Calculated properties

Calculations on chromium manganese gallium carbide (Cr2MnGaC) in No. 123 with r²SCAN yield a maximum local magnetic moment of 3.07 μB, a volume magnetization μ0M of 0.00 T, a modulus of the electron spin polarization P(EF) of 0.00 % and a magnetic energy difference ΔE = E_other − EFM (lowest-energy other order) of -19 meV per magnetic atom.

With r²SCAN, against HSE06's band edges, we obtain for F vacancy in CaF2 in Fm-3m a donor ionisation energy (EC − ED) of 2.01 eV, an acceptor charge transition level referenced to the VBM of 8.55 eV and a distance of the deepest charge transition level from the closer band edge of 2.01 eV.

With r²SCAN, we obtain for RaRhCuH6 in Pbcm a crystal density of 6.39 g cm⁻³, a decomposition energy (negative if stable) of -9 meV per atom and a cohesive energy of 3.12 eV per atom.

With r²SCAN+rVV10, we obtain for intermetallic Sc4CoPd3Bi4 (310) in No. 215 a surface formation energy of 1.41 J m-2.

Calculations on barium copper oxide (BaCu2O3) in No. 141 with r²SCAN+U yield a shear modulus μ of 24 GPa and a Young's modulus E of 66 GPa.

Calculations on the (112) facet of lithium manganese nitride (Li2MnN2) in No. 137 with r²SCAN yield a surface formation energy of 0.34 J m-2.

With r²SCAN, we obtain for intermetallic LaNdCo3 (010) in No. 36 a workfunction of 2.66 eV.

With r²SCAN, we obtain for gallium hafnium oxide (GaHf2O4) in No. 44 a volume per atom of 12.1 Å³ per atom.

Calculations on intermetallic Ti4Fe2Ru7Al in No. 166 with r²SCAN yield a B0 of 228 GPa.

Calculations on Nb2VSe6S3 in P21/m with r²SCAN+D4 yield a formation energy per atom of -0.78 eV per atom.

With r²SCAN, we obtain for calciborite (CaB2O4) in Pccn a crystal density of 2.88 g cm⁻³, a decomposition energy (negative if stable) of -10 meV per atom and a cohesive energy of 6.62 eV per atom. In experiments on it, the density is 2.88 g/cm³ (calciborite).

With r²SCAN+U, we obtain for SrCoO2F in No. 2 a volume per atom of 12.5 Å³ per atom.

With r²SCAN, we obtain for Ga5TiO4 in C2/m a crystal density of 5.28 g cm⁻³, a decomposition energy (negative if stable) of 59 meV per atom, a cohesive energy of 4.67 eV per atom and a total DOS at the Fermi energy of 0.10 per eV per atom.

Calculations on calcium vanadium oxide (CaV2O6) in No. 64 with r²SCAN+rVV10 yield a shear modulus μ of 27 GPa and a Young's modulus E of 64 GPa.

Calculations on BiB3O6 in No. 5 with r²SCAN+rVV10 yield a formation energy per atom of -2.33 eV per atom.

Calculations on Si3O5NH in No. 42 with r²SCAN+rVV10 yield a crystal density of 1.84 g cm⁻³ and a cohesive energy of 6.04 eV per atom.

Calculations on Zn2GaO2(AsO4) in Cmcm with r²SCAN+rVV10 yield a net magnetization of 0.00 Bohr magnetons per atom.

With PBEsol, we obtain for manganese aluminum carbide (Mn2AlC) in No. 194 a maximum local magnetic moment of 1.44 μB, a volume magnetization μ0M of 0.84 T, a modulus of the electron spin polarization P(EF) of 31 % and a magnetic energy difference ΔE = E_other − EFM (lowest-energy other order) of 20 meV per magnetic atom.

With PBEsol, we obtain for the (001) facet of platinum molybdenum oxide (Pt2MoO7) in No. 14 a surface formation energy of 0.76 J m-2.

Calculations on AsF5 in No. 194 with r²SCAN+rVV10 yield a net magnetization of 0.00 Bohr magnetons per atom.

With HSE06, we obtain for ordered Cs0.9375Na0.0625Au in No. 225 a calculated Eg of 0.64 eV.

Calculations on LaTm3Se3S3 in No. 199 with r²SCAN yield a crystal density of 5.97 g cm⁻³ and a decomposition energy (negative if stable) of 73 meV per atom.

With r²SCAN, we obtain for RuO(OH) in Pmn21 a shear modulus μ of 85 GPa and a Young's modulus E of 223 GPa.

Calculations on intermetallic Ti5Fe6Ga (132) in No. 65 (spin polarisation off) with r²SCAN yield a surface formation energy of 2.89 J m-2.